With DFT (PBEsol), we obtain for LiHfIrSi (space group No. 216) a frequency of the lowest Γ-point optical mode (negative values denote imaginary frequencies) of 174.9 1/cm, an ε∞ (isotropic average) of 15.68, a n∞ (orientational average) of 3.959 and a linear birefringence (e-ray index minus o-ray index) of 0.000.